encounter complex of AlH(CH3)2 and SiH2 preceding the gas-phase insertion that yields AlH(SiH2CH3)(CH3), singlet by PW6B95-D3(BJ)//ωB97X-D3(BJ) (remark: not checked against measurements) → enthalpy change from the free reactants at 298 K -194.3 kJ mol⁻¹
CH/NiSi(111), Ni/Si-terminated surface, 1.16 nm² cell by RPBE//rev-vdW-DF2 (remark: not checked against measurements) → E_form per adsorbate (mean, 0.9 nm⁻², reference states CH4(g), H2(g)) 1.30 eV, E_form per adsorbate (mean, 3.5 nm⁻², reference states CH4(g), H2(g)) 1.45 eV, E_form per adsorbate (mean, 5.2 nm⁻², reference states CH4(g), H2(g)) 1.46 eV